Calculated properties

1. PbTi2HfS6 (space group No. 123): SevenNet-0 (machine-learned potential) (remark: doubtful: it relaxed to a cell whose proportions differ from the given one's by over 8%) bulk modulus B_0 81 GPa